First-principles data

Q: What does vdW-DF2 give for InS (space group Pnnm, #58) (-3.6% biaxial strain in the (100) plane, other dimensions held)?
A: The total energy per atom referenced to zero strain is 20.52 meV/atom and the average in-plane stress (tensile positive) is -3.454 GPa.

Q: What does LDA give for alpha-PbO₂ (space group Pbcn, #60) (+0.5% uniaxial strain along [100])?
A: The total energy per atom referenced to zero strain is 0.058 meV/atom and the applied uniaxial stress (σ > 0 for tension) is 0.468 GPa.

Task: estimate the GGA-PBEsol result for Ga₂O₃ (space group R3m, #160) (-0.5% biaxial strain in the (0001) plane).
Answer: total energy per atom referenced to zero strain 0.861 meV/atom and average in-plane stress (tensile positive) -2.453 GPa

Q: What does MACE-MPA-0 (machine-learned potential) give for Ba2SnGe (space group Amm2) (+2.25% biaxial strain in the (001) plane)?
A: The total energy per atom referenced to zero strain is 7.577 meV/atom and the average in-plane stress (tensile positive) is 1.431 GPa.

Task: estimate the MS0 result for HfAuIn (space group F-43m) (+2% biaxial strain in the (001) plane).
Answer: total energy per atom referenced to zero strain 10.09 meV/atom and average in-plane stress (tensile positive) 3.722 GPa

Task: estimate the r2SCAN+rVV10 result for GaNbO₄ (space group C2/m, #12) (+4.5% biaxial strain in the (010) plane).
Answer: total energy per atom referenced to zero strain 41.65 meV/atom and average in-plane stress (tensile positive) 10.45 GPa

Q: What does GGA-PBEsol give for SrMg2N2 (space group P-3m1) (+2% biaxial strain in the (0001) plane)?
A: The total energy per atom referenced to zero strain is 7.175 meV/atom and the average in-plane stress (tensile positive) is 3.971 GPa.

Task: estimate the N12 result for In₆NP₂As₃ (space group P3m1, #156) (-2% biaxial strain in the (0001) plane).
Answer: total energy per atom referenced to zero strain 8.723 meV/atom and average in-plane stress (tensile positive) -2.737 GPa

Task: estimate the optB88-vdW result for Mg2SSe (space group R-3m) (+0.5% biaxial strain in the (0001) plane).
Answer: total energy per atom referenced to zero strain 0.450 meV/atom and average in-plane stress (tensile positive) 0.725 GPa

Task: estimate the EAM (force field) result for TaNi₅ (space group P6̄2m, #189) (-1.5% uniaxial strain along [0001]).
Answer: total energy per atom referenced to zero strain 1.818 meV/atom and applied uniaxial stress (σ > 0 for tension) -3.260 GPa

Q: What does CHGNet 0.3.0 (machine-learned potential) give for Zn2Cd4SeTe5 (space group P3m1) (+1.5% biaxial strain in the (0001) plane)?
A: The total energy per atom referenced to zero strain is 1.035 meV/atom and the average in-plane stress (tensile positive) is 0.339 GPa.

Task: estimate the r2SCAN+SOC result for ZnIn₄N₄S (space group R3m, #160) (+2% biaxial strain in the (0001) plane).
Answer: total energy per atom referenced to zero strain 10.06 meV/atom and average in-plane stress (tensile positive) 4.836 GPa

Q: What does GGA-PBEsol give for Fr₂CuAgO₄ (space group Amm2, #38) (+2% uniaxial strain along [100])?
A: The total energy per atom referenced to zero strain is 3.533 meV/atom and the applied uniaxial stress (σ > 0 for tension) is 2.417 GPa.

Task: estimate the CHGNet 0.3.0 (machine-learned potential) result for Cs₂NaRhF₆ (space group Fm3̄m, #225) (+3% biaxial strain in the (001) plane).
Answer: total energy per atom referenced to zero strain 3.878 meV/atom and average in-plane stress (tensile positive) 1.112 GPa

Q: What does LDA give for AlSb (space group F-43m) (+2.25% shear strain between [110] and [001])?
A: The total energy per atom referenced to zero strain is 1.728 meV/atom and the shear stress is 0.858 GPa.

Q: What does r²SCAN give for Be₂Zn₃S₄Se (space group I4̄m2, #119) (+2.4% shear strain between [100] and [001])?
A: The total energy per atom referenced to zero strain is 1.858 meV/atom and the shear stress is 1.377 GPa.

Q: What does r²SCAN give for Ag₂GeS₃ (space group Cc, #9) (+0.5% biaxial strain in the (010) plane)?
A: The total energy per atom referenced to zero strain is 0.256 meV/atom and the average in-plane stress (tensile positive) is 0.372 GPa.

Task: estimate the rVV10 result for PtCl3I (space group C2/m) (+1.2% biaxial strain in the (001) plane).
Answer: total energy per atom referenced to zero strain 1.248 meV/atom and average in-plane stress (tensile positive) 0.626 GPa

Q: What does r²SCAN give for In2Ga3P3As2 (space group R3m) (+1% biaxial strain in the (11-20) plane)?
A: The total energy per atom referenced to zero strain is 2.239 meV/atom and the average in-plane stress (tensile positive) is 1.514 GPa.

Task: estimate the r2SCAN+D3(BJ)-ATM result for InP (+2.4% uniaxial strain along [110]).
Answer: total energy per atom referenced to zero strain 4.103 meV/atom and applied uniaxial stress (σ > 0 for tension) 2.133 GPa

Q: What does PET-OMat-S (machine-learned potential) give for delafossite PdCoO₂ (+1.2% shear strain between [11-20] and [0001])?
A: The total energy per atom referenced to zero strain is 0.278 meV/atom and the shear stress is 0.673 GPa.

Q: What does AM05 give for CdInGaSe₂Te₂ (space group C2, #5) (+1.2% uniaxial strain along [001])?
A: The total energy per atom referenced to zero strain is 0.333 meV/atom and the applied uniaxial stress (σ > 0 for tension) is 0.337 GPa.

Q: What does r²SCAN give for orthorhombic Ta₃N₅ (+1.5% biaxial strain in the (010) plane)?
A: The total energy per atom referenced to zero strain is 8.001 meV/atom and the average in-plane stress (tensile positive) is 6.599 GPa.

Q: What does GGA-PBEsol give for Ca2MgN2 (space group C2/m) (+1% biaxial strain in the (001) plane)?
A: The total energy per atom referenced to zero strain is 1.623 meV/atom and the average in-plane stress (tensile positive) is 1.509 GPa.